Calculated properties

With DFT (PBE), we obtain for O_N (next to 2 Cr and 4 Ti) in CrTiN2 (space group No. 123) (1 in 16) an a of 2.980 Å, a lattice parameter c of 4.185 Å, an average distance from the dopant site to its 6 nearest neighbors of 2.188 Å and a volume change per atom of 0.378 %. With DFT (PBE), we obtain for the (101) surface of RuNi (space group P4/mmm) (6.4 Å film) a DOS within ~0.2 eV of E_F of 1.546 states/eV per atom. With WC, we obtain for the (10-10) surface of zirconium(III) nitride (space group No. 194) (8.2 Å film) a work function Φ of 2.63 eV. In experiments on ZrN (Fm-3m), the work function is 3.9 eV. Calculations on neutral Cu_i in Ba2HfO4 (space group No. 139) (35-atom cell, from the pure elements) with MACE-MPA-0 (machine-learned potential) yield a ΔE_f of 3.00 eV.